Computed values

formula & symmetry & theory & average electron effective mass [mₑ] \\
\hline
Be2Si2P3As & No. 5 & DFT-PBEsol & 0.32 \\
Ag4HfTe3S & Cm & DFT-r2SCAN & 0.38 \\
Sr2AuP & R-3m & DFT-PBEsol & 0.21 \\
CsNa2InCl6 & R3 & r2SCAN+rVV10+SOC & 0.78 \\